{"compound": "amorphous GaZnO_x (Ga/Zn = 1/1)", "system": "Ga atom (bonded to 4 O; 4.00 Å from the defect) at an O vacancy with one H 3.9 Å away (charge -1; as H on metal; the missing O was bonded to 3 Ga; the metals nearest to the vacant site are Ga at 1.3 Å, Ga at 1.5 Å, Zn at 1.8 Å, Zn at 3.2 Å and Zn at 3.3 Å)", "method": "LAK on r2SCAN geometries", "remark": "such values missed their lab check; a learned potential made the glass; metals trap two of the electrons", "gallium-71 quadrupolar coupling C_Q [MHz]": 18.8}
{"compound": "monoclinic ZrO2", "space_group": "P21/c", "system": "F incorporated on the O sublattice next to Ti incorporated on the Zr sublattice, charge 0, spin 1/2, on the O site with 3 Zr at a mean 2.09 Å, about C1 symmetry, nucleus: Zr with 7 O at 2.06 to 2.29 Å, 3.38 Å from the atom with the most spin", "method": "HSE06", "∫(ρ↑ − ρ↓) dV over the atom's Voronoi cell [electrons]": 0.004, "PAW-sphere s spin population of the atom [electrons]": 0.001, "N_d↑ − N_d↓ in the atom's PAW sphere [electrons]": 0.003}
{"compound": "CHCHCCHC(ads) → CHCHCCH(ads) + C(ads) on tetragonal MoSi2(110) with mixed Mo–Si termination", "method": "optB88-vdW//rev-vdW-DF2", "remark": "the same calculation in rev-vdW-DF2 missed its lab check", "E_TS − E_IS, with the adsorbed reactant as initial state [eV]": 1.35}
{"compound": "Si0.5Ge0.5(100) (2×1) reconstruction with one Cl on each atom of the dimers", "system": "etch step Cl(g) → Cl (on the site's own Si), with the surface's Ge-Si parted (the first reaction of Cl• near the Si-Si back bond of (*Ge)(*Si)SiCl2; once the site has reacted with 1 Cl2), lateral cell area of 1.22 nm²", "method": "RPBE//r2SCAN+rVV10", "remark": "r2SCAN+rVV10 missed its lab check on barriers; another bond may react more easily; includes the strain of a crowded layer; one random arrangement of the alloy; semilocal DFT tends to lower or remove radicals' barriers; the etchant has already bound at the start; the saddle may be that of another motion; without the halogen atom's spin-orbit coupling", "transition-state energy relative to the separated reactants [eV]": -0.38}